DFT results

Within DFT (r2SCAN), SrCaRh2In4 (Amm2) is found to have an elastic constant C$_{44}$ of 26.7 GPa, an elastic constant C$_{55}$ of 32.6 GPa and an elastic constant C$_{66}$ of 56.3 GPa. SrIn$_3$Ga (I4mm, tetragonal) was studied in DFT (r2SCAN), where its interband contribution to ε$_2$ at 3 eV equals 16 and its interband contribution to ε$_2$ at 5 eV equals 3.9. MgHgSe$_2$ (I$\bar{4}$2d, tetragonal) was studied in r2SCAN+rVV10, where its conduction-band density-of-states effective mass equals 0.14 mₑ, its effective DOS N$_c$ (T = 300 K) equals 1.3e+18 cm⁻³, its energy separation between the two lowest conduction bands equals 1.93 eV, its m$_h$* equals 1.0 mₑ, its effective hole mass for density of states calculations equals 1.7 mₑ and its effective density of states in the valence band at room temperature equals 5.6e+19 cm⁻³. Within r2SCAN+rVV10, Sr3LaSe4 (Cmmm) is found to have a heat of formation of -2.3 eV/atom. SrLaGa2 (P21/m) was studied in DFT (r2SCAN), where its incompressibility equals 40 GPa. Within r2SCAN+rVV10, Sr$_2$ZnBi$_2$ (Pbcm, orthorhombic) is found to have a B/G of 1.50, a longitudinal elastic wave velocity (v$_l$) of 3.16 km s⁻¹, a transverse acoustic velocity of 1.88 km s⁻¹, a Debye-averaged speed of sound of 2.08 km s⁻¹, a θ$_{Debye}$ of 192 K and a theoretical minimum κ$_L$ of 0.37 W/(m K). MnIn2VCl6 (P-1) was studied in r2SCAN+U, where its m$_e$* (2° from c*) equals 0.79 mₑ and its conduction-band effective mass normal to that direction equals 0.94 mₑ. Within DFT (r2SCAN), Li$_3$Y$_2$ScS$_6$ (C2/m, monoclinic) is found to have a calculated minimum direct band gap of 2.67 eV. Within DFT (r2SCAN), Pt$_4$InSn$_{12}$ (Im$\bar{3}$, cubic) is found to have a modulus of rigidity of 16.5 GPa, a Young's modulus E of 46.3 GPa, a transverse contraction ratio of 0.40, a mass density of 9.00 g/cm^3, a bulk modulus (K) of 81.2 GPa and a universal elastic anisotropy index of 2.1. The 193Ir Mössbauer spectrum of UIrGe (Pnma) was studied in DFT (r2SCAN), where its Ir isomer shift relative to Ir metal equals 0.96 mm/s. Within r2SCAN+U, Ba$_2$Cu(AsO$_4$)$_2$ (C2/m, monoclinic) is found to have a mean local plus induced spin moment per Cu atom of 1 μB. Within DFT (r2SCAN), Cu$_{15}$Ta$_3$Nb$_2$S$_{20}$ (P$\bar{4}$2m, tetragonal) is found to have an incompressibility of 43 GPa. Within r2SCAN+rVV10, Cs$_2$PbHg$_2$Te$_4$ (C2/m, monoclinic) is found to have an electron effective mass of 0.38 mₑ. Within DFT (r2SCAN), Hf$_2$TaN$_4$ (Fd$\bar{3}$m, cubic) is found to have a Hf 5d PDOS per atom integrated over occupied states of 2.1, a centre of gravity of the occupied Hf 5d states with respect to the Fermi energy of -5.22 eV, a Ta 5d PDOS per atom integrated over occupied states of 2.8, a centre of gravity of the occupied Ta 5d states with respect to the Fermi energy of -5.64 eV, a N 2p PDOS per atom integrated over occupied states of 4.2 and a centre of gravity of the occupied N 2p states with respect to the Fermi energy of -5.10 eV. Within DFT (r2SCAN), RbNdF$_4$ (Pnma, orthorhombic) (remark: 4f levels left out) is found to have an energy above the ground-state hull of 0.0 meV/atom and a mass density of 5.28 g/cm^3. La$_8$As$_3$SeS$_4$ (R$\bar{3}$m, rhombohedral) was studied in r2SCAN+rVV10, where its modulus of rigidity equals 44.6 GPa, its Young's modulus E equals 113 GPa, its transverse contraction ratio equals 0.26, its mass density equals 5.90 g/cm^3, its bulk modulus (K) equals 79.0 GPa and its universal elastic anisotropy index equals 1.5.